Formula, Space group, Theory, Average bond length from Zr to its 14 closest atoms [angstrom], Average bond length from Ti to its 14 closest atoms [angstrom]
In4Ti3ZrSc4, C2/m, r²SCAN, 3.226, 3.201